C$_6$H$_5$O$_7$PSSn$_2$ (#2) by r2SCAN+rVV10 → hole DOS mass m$_{dh}$ 5.2 m₀, valence-band effective DOS at room temperature 3e+20 cm^-3, energy offset between the first and second valence bands 0.09 eV